First-principles data

orthorhombic AuLaBaTe3 (space group Cmcm, #63), neutral vacant La site (Va_La), 36-atom cell, from the pure elements
functional: SevenNet-0 (machine-learned potential)
formation enthalpy: 4.54 eV

orthorhombic AlNiCa (space group Pbcm, #57), (010) slab, 15.0 Å film
functional: vdW-DF2
DOS near E_F (about ±0.2 eV): 0.569 states/eV per atom